r2SCAN+rVV10 with HSE06 band edges predicts that P63/mmc WSe2(0001) on P42/mnm MgH2(110) has a valence band lineup (film measured from the substrate) of 2.14 eV and a conduction band lineup (film measured from the substrate) of -1.32 eV.
r2SCAN+rVV10 with HSE06 band edges predicts that MgSiN2(010) grown on AlGa3N4(010) [wurtzite (11-20)] has a valence band lineup (film measured from the substrate) of -0.718 eV and a conduction band lineup (film measured from the substrate) of 1.14 eV.
r2SCAN+rVV10 with HSE06 band edges predicts that SiGe(110) grown on Si(110) has a valence band lineup (film measured from the substrate) of 0.489 eV and a conduction band lineup (film measured from the substrate) of 0.381 eV. Experiment gives the interface of Si with Si0.5Ge0.5 a valence band offset of 360 meV (Si0.5Ge0.5's edge is the higher, film, strained, on unstrained Si (y = 0), error 60 meV, in situ x-ray photoemission) and a conduction band offset of 165 meV, or 0.165 eV (Si0.5Ge0.5's edge is the higher, film, strain-symmetrized pseudomorphic superlattice, approximate, temperature-dependent I-V transport).
r2SCAN+rVV10 with HSE06 band edges gives BaF2(111) grown on Ag2O3(110) a valence band lineup (film measured from the substrate) of -1.84 eV and a conduction band lineup (film measured from the substrate) of 5.30 eV.